First-principles data

formula	space group	method	result
C₁₂H₁₂BrPS	P1̄, #2	r2SCAN+rVV10 shifted to the HSE06 gap	principal refractive index at 589 nm (28° from b) 1.78; principal refractive index at 589 nm (54° from a) 1.85; principal refractive index at 589 nm (37° from a) 2.04
PuSr₂NaTe₄	P2/m, #10	r2SCAN+rVV10 shifted to the HSE06 gap	principal index of refraction at λ = 589 nm with vibration direction 53° from c 2.56; refractive index for 589 nm light polarised parallel to the b-axis 2.71; principal refractive index at 589 nm (34° from a) 2.78
TlK₃Cs₂Br₆	C2/m, #12	r2SCAN+rVV10 shifted to the HSE06 gap	principal index of refraction at λ = 589 nm with vibration direction 47° from c 1.74; refractive index for 589 nm light polarised parallel to the b-axis 1.74; principal refractive index at 589 nm (33° from a) 1.76
BiEr₂Na₃Te₆	C2/m, #12	r2SCAN+rVV10 shifted to the HSE06 gap	n(589 nm, E ⊥ ab) 3.03; refractive index for 589 nm light polarised parallel to the b-axis 3.37; index of refraction along a at a wavelength of 589 nm 3.38
LaCuNb2O7Br	P4/mmm	r2SCAN shifted to the HSE06 gap	n(E ⊥ c) at 589 nm 2.80; n (E ∥ c, λ = 589 nm) 2.40
WFr₂OCl₅	I4mm, #107	r2SCAN+U+rVV10 shifted to the HSE06 gap	n(E ⊥ c) at 589 nm 1.91; n (E ∥ c, λ = 589 nm) 1.94
yavapaiite-type BaGeP₂O₈	-	r2SCAN shifted to the HSE06 gap	n(589 nm) nearly ⊥ bc 1.66; refractive index for 589 nm light polarised parallel to the b-axis 1.66; principal index of refraction at λ = 589 nm with vibration direction 3° from c 1.69
ordered Cs₁.₅K₀.₅CdSn	Pm, #6	r2SCAN shifted to the HSE06 gap	principal refractive index at 589 nm (28° from a) 2.96; refractive index for 589 nm light polarised parallel to the b-axis 3.75; principal index of refraction at λ = 589 nm with vibration direction 45° from c 4.15
BaSe₂S	P4̄2₁m, #113	r2SCAN+rVV10 shifted to the HSE06 gap	n(E ⊥ c) at 589 nm 2.90; n (E ∥ c, λ = 589 nm) 2.62
Rb3AuI2	Immm	r2SCAN+rVV10 shifted to the HSE06 gap	index of refraction along a at a wavelength of 589 nm 1.91; refractive index for 589 nm light polarised parallel to the b-axis 1.91; n (E ∥ c, λ = 589 nm) 1.90
Li4CuNBr2	Immm	r2SCAN shifted to the HSE06 gap	index of refraction along a at a wavelength of 589 nm 2.42; refractive index for 589 nm light polarised parallel to the b-axis 1.95; n (E ∥ c, λ = 589 nm) 1.91
Pd₂ZnK₂O₆	C2/m, #12	r2SCAN shifted to the HSE06 gap	n(589 nm, E ⊥ ab) 2.14; index of refraction along a at a wavelength of 589 nm 2.56; refractive index for 589 nm light polarised parallel to the b-axis 2.56
In₄Br₇	C2/c, #15	r2SCAN+rVV10 shifted to the HSE06 gap	principal refractive index at 589 nm (4° from a) 2.18; refractive index for 589 nm light polarised parallel to the b-axis 2.21; index of refraction at 589 nm almost perpendicular to the ab-plane 2.28
AlTlLi₂Te₄	I4̄, #82	r2SCAN+rVV10 shifted to the HSE06 gap	n(E ⊥ c) at 589 nm 3.60; n (E ∥ c, λ = 589 nm) 3.81
Lu6UO12	R-3	r2SCAN shifted to the HSE06 gap	n(E ⊥ c) at 589 nm 2.05; n (E ∥ c, λ = 589 nm) 2.01
C17H10BrNO3	P-1	r2SCAN+rVV10 shifted to the HSE06 gap	principal refractive index at 589 nm (31° from a) 1.77; principal refractive index at 589 nm (11° from b) 2.01; principal index of refraction at λ = 589 nm with vibration direction 29° from c 2.25
Sb₂TeI	R3̄m, #166	r2SCAN+rVV10 shifted to the HSE06 gap	n(E ⊥ c) at 589 nm 4.48; n (E ∥ c, λ = 589 nm) 3.97
SnLi₂Cs₂Br₆	C2/m, #12	r2SCAN+rVV10 shifted to the HSE06 gap	principal refractive index at 589 nm (8° from a) 1.87; refractive index for 589 nm light polarised parallel to the b-axis 1.89; index of refraction at 589 nm almost perpendicular to the ab-plane 1.92
TaPbF₇	P2₁/m, #11	r2SCAN shifted to the HSE06 gap	refractive index for 589 nm light polarised parallel to the b-axis 1.70; principal refractive index at 589 nm (9° from a) 1.70; index of refraction at 589 nm almost perpendicular to the ab-plane 1.71
Cs4PoO5	I4	r2SCAN shifted to the HSE06 gap	n(E ⊥ c) at 589 nm 1.92; n (E ∥ c, λ = 589 nm) 1.78
RuPdF₆	R3̄, #148	r2SCAN shifted to the HSE06 gap	n(E ⊥ c) at 589 nm 2.15; n (E ∥ c, λ = 589 nm) 2.28
Rb3Al2Bi3	Cmcm	r2SCAN+rVV10 shifted to the HSE06 gap	index of refraction along a at a wavelength of 589 nm 3.60; refractive index for 589 nm light polarised parallel to the b-axis 3.41; n (E ∥ c, λ = 589 nm) 5.19
Rb2TlUCl8	P2/m	r2SCAN+U shifted to the HSE06 gap	principal index of refraction at λ = 589 nm with vibration direction 21° from c 1.75; refractive index for 589 nm light polarised parallel to the b-axis 1.83; principal refractive index at 589 nm (21° from a) 1.85
SmMo2SbO9	C2/c	r2SCAN shifted to the HSE06 gap	principal index of refraction at λ = 589 nm with vibration direction 60° from c 2.07; refractive index for 589 nm light polarised parallel to the b-axis 2.07; principal refractive index at 589 nm (26° from a) 2.10
CsAcPtO3	C2/m	r2SCAN shifted to the HSE06 gap	principal index of refraction at λ = 589 nm with vibration direction 3° from c 2.14; n(589 nm) nearly ⊥ bc 2.27; refractive index for 589 nm light polarised parallel to the b-axis 2.43
IrCrAlO₆	P4₂nm, #102	r2SCAN+U shifted to the HSE06 gap	n(E ⊥ c) at 589 nm 1.17; n (E ∥ c, λ = 589 nm) 1.87
PuHO	P4/nmm, #129	r2SCAN shifted to the HSE06 gap	n(E ⊥ c) at 589 nm 3.00; n (E ∥ c, λ = 589 nm) 3.51
PtSrP₂O₇	Imma, #74	r2SCAN shifted to the HSE06 gap	index of refraction along a at a wavelength of 589 nm 1.95; refractive index for 589 nm light polarised parallel to the b-axis 1.78; n (E ∥ c, λ = 589 nm) 1.80
AlGaAcH	P3m1, #156	r2SCAN shifted to the HSE06 gap	n(E ⊥ c) at 589 nm 4.44; n (E ∥ c, λ = 589 nm) 3.32
OsCs₂O₄	Cmcm, #63	r2SCAN+rVV10 shifted to the HSE06 gap	index of refraction along a at a wavelength of 589 nm 1.84; refractive index for 589 nm light polarised parallel to the b-axis 1.88; n (E ∥ c, λ = 589 nm) 1.86
C₂H₄N₄S	P2₁/c, #14	r2SCAN+rVV10 shifted to the HSE06 gap	index of refraction along a at a wavelength of 589 nm 1.70; refractive index for 589 nm light polarised parallel to the b-axis 2.00; n(589 nm, E ⊥ ab) 2.03
Sn₃Sr₁₄As₁₂	R3, #146	r2SCAN+rVV10 shifted to the HSE06 gap	n(E ⊥ c) at 589 nm 4.16; n (E ∥ c, λ = 589 nm) 3.47